r2SCAN+rVV10 run on hexagonal La2I3Cl3 (P-6) finished: in-plane (ab) hole effective mass = 2.2 m_e, m_h* along c = 1.9 m_e
r2SCAN+rVV10 run on C12H4O2S5 (P-1) finished: hole effective mass m_h* at 16° to the [111] axis = 1.1 m_e, hole effective mass m_h* at 17° to the [1−1−1] axis = 1.2 m_e
DFT-r2SCAN run on tetragonal AgCuGa2Se4 (I-4) finished: in-plane (ab) hole effective mass = 0.92 m_e, m_h* along c = 0.47 m_e
r2SCAN+rVV10 run on NaLi2NpBr8 (P-1) finished: hole effective mass at 11° from the b axis = 2.8 m_e, hole effective mass at 7 degrees from the direction perpendicular to the ab plane = 13 m_e, hole effective mass at 14 degrees from the direction perpendicular to the bc plane = 20 m_e
r2SCAN+U+rVV10 run on trigonal KNiScCl6 (P312) finished: in-plane (ab) hole effective mass = 4.8 m_e, m_h* along c = 46 m_e
r2SCAN+rVV10 run on orthorhombic BaSb2Se4 (Cmcm) finished: a-axis hole mass m_h,a = 0.44 m_e, m_h* along c = 0.58 m_e, hole effective mass along b = 0.60 m_e
r2SCAN+rVV10 run on In2GeTe4 (I-4) finished: in-plane (ab) hole effective mass = 0.70 m_e, m_h* along c = 2.0 m_e
DFT-r2SCAN run on Na2SrPuS4 (P2/m) finished: hole effective mass along b = 0.79 m_e, hole effective mass m_h* at 6° to the [10−1] axis = 2.8 m_e, hole effective mass m_h* at 4° to the [101] axis = 6.1 m_e
r2SCAN+rVV10 run on hexagonal GdBr2F (P6_3/mmc) finished: in-plane (ab) hole effective mass = 3.1 m_e, m_h* along c = 0.49 m_e
DFT-r2SCAN run on orthorhombic CaSc2S4 (Cmcm) finished: m_h* along c = 0.41 m_e, hole effective mass along b = 1.3 m_e, a-axis hole mass m_h,a = 2.4 m_e
r2SCAN+rVV10 run on Cs3SnPS7 (P-1) finished: hole effective mass m_h* at 6° to the [01−1] axis = 3.9 m_e, hole effective mass m_h* at 15° to the [111] axis = 15 m_e, hole effective mass at 12 degrees from the direction perpendicular to the bc plane = 36 m_e
r2SCAN+U run on triclinic Fe5Ti3O12 (P1) finished: a-axis hole mass m_h,a = 10 m_e
r2SCAN+rVV10 run on monoclinic PtGeSe3 (C2/m) finished: hole effective mass m_h* at 23° to the [101] axis = 0.56 m_e, hole effective mass m_h* at 3° to the [10−1] axis = 1.0 m_e, hole effective mass along b = 1.2 m_e
r2SCAN+U+rVV10 run on triclinic CsRbCo2Cl8 (P-1) finished: hole effective mass m_h* at 13° to the [11−1] axis = 3.6 m_e, hole effective mass at 21° from the b axis = 12 m_e
r2SCAN+rVV10 run on monoclinic C6H15N3O7 (P2_1) finished: hole effective mass along b = 24 m_e
DFT-r2SCAN run on PdCrSnO6 (P42nm) finished: in-plane (ab) hole effective mass = 8.4 m_e, m_h* along c = 22 m_e
DFT-r2SCAN run on monoclinic AgTaO2F2 (P2_1/m) finished: hole effective mass m_h* at 17° to the [101] axis = 3.6 m_e, hole effective mass at 21 degrees from the direction perpendicular to the bc plane = 5.1 m_e, hole effective mass along b = 18 m_e
DFT-r2SCAN run on tetragonal Ba2CuWO6 (I4/mmm) finished: in-plane (ab) hole effective mass = 4.7 m_e, m_h* along c = 0.85 m_e
r2SCAN+rVV10 run on trigonal GdDyCCl2 (P3m1) finished: in-plane (ab) hole effective mass = 0.93 m_e, m_h* along c = 42 m_e
r2SCAN+rVV10 run on monoclinic Ba4Te3S (P2/c) finished: hole effective mass m_h* at 9° to the [10−1] axis = 0.57 m_e, hole effective mass m_h* at 9° to the [101] axis = 0.98 m_e, hole effective mass along b = 1.1 m_e
r2SCAN+rVV10 run on ScPSe4 (P-1) finished: hole effective mass at 11° from the normal to the ac plane = 0.65 m_e, m_h at 19° to [001] = 2.0 m_e, effective hole mass along a direction 16° from the a axis = 6.7 m_e
DFT-r2SCAN run on trigonal YAc3P2N6 (P-3m1) finished: in-plane (ab) hole effective mass = 2.0 m_e, m_h* along c = 1.1 m_e
DFT-r2SCAN run on rhombohedral barium hexafluoroplatinate(IV) (R-3) finished: in-plane (ab) hole effective mass = 10 m_e, m_h* along c = 13 m_e
DFT-r2SCAN run on trigonal SrGeV2O8 (P-3) finished: in-plane (ab) hole effective mass = 3.0 m_e, m_h* along c = 3.3 m_e
r2SCAN+rVV10 run on monoclinic CsTl5Br6 (C2/m) finished: hole effective mass m_h* at 10° to the [101] axis = 0.65 m_e, hole effective mass m_h* at 10° to the [10−1] axis = 0.90 m_e, hole effective mass along b = 1.4 m_e
r2SCAN+rVV10 run on monoclinic PaIBr6 (C2/m) finished: hole effective mass along b = 3.3 m_e, hole effective mass at 5 degrees from the direction perpendicular to the ab plane = 3.8 m_e, effective hole mass along a direction 5° from the a axis = 16 m_e
DFT-r2SCAN run on rhombohedral CePa2O7 (R-3m) finished: in-plane (ab) hole effective mass = 3.1 m_e, m_h* along c = 26 m_e
DFT-r2SCAN run on monoclinic Fr2Rb3IO6 (C2/m) finished: effective hole mass m_h parallel to [101] = 3.8 m_e, effective hole mass m_h parallel to [10−1] = 14 m_e, hole effective mass along b = 26 m_e
r2SCAN+rVV10 run on Li2SrGeTe4 (I-42m) finished: in-plane (ab) hole effective mass = 0.41 m_e, m_h* along c = 1.1 m_e
DFT-r2SCAN run on rhombohedral AcSb5O12 (R-3m) finished: in-plane (ab) hole effective mass = 1.8 m_e, m_h* along c = 13 m_e
r2SCAN+rVV10 run on AuCl3 (P21/c) finished: hole effective mass along b = 2.6 m_e, hole effective mass m_h* at 3° to the [101] axis = 2.8 m_e, hole effective mass m_h* at 5° to the [10−1] axis = 7.6 m_e
DFT-r2SCAN run on orthorhombic WO(P2O7) (Pnma) finished: hole effective mass along b = 3.1 m_e